DFT results

LaNb2Ru3 (P4/mmm), +2.4% biaxial strain in the (100) plane by DFT (r2SCAN) => lowest ω_opt(Γ) (< 0 if imaginary) 54.73 cm^-1